We ran PET-OMAD-S (machine-learned potential) on NaHg2SI (P4/mmm) (remark: doubtful: the cell and its end members may not have kept one structure) and found that its energy of mixing from Na3SI and Hg3SI in the Pm-3m structure is -47.86 meV/atom.